Computed values

## model native CuO_x surface (Cu2O(100), 5.6 bridge-bonded OH per nm²) relative to a model SiOCH surface (methylated amorphous SiO2, 2.8 Si-CH3 and 1.4 OH per nm²), initial uptake of bis(ethylcyclopentadienyl)ruthenium after the inhibitor acetic acid (100 Pa; a layer with a one-molecule gap in each cell wherever it stays, which leaves SiOCH with none), under 10 Pa of precursor
transition-state theory on optB88-vdW//r2SCAN+rVV10 (no better than guessing on published processes) results
remark: r2SCAN+rVV10 missed its lab check on sticking probabilities; first steps on ideal surfaces, not a film's selectivity; one patch of a glass that a learned potential made; the slab may have a lower form; this approach missed its lab check on selectivity; uptake on SiOCH may be too high; uptake on oxidised Cu may be too low
log10 of the uptake rate ratio, surface-oxidized Cu versus SiOCH, 250 °C: -0.9
log10 of the uptake rate ratio, surface-oxidized Cu versus SiOCH, 350 °C: -1.4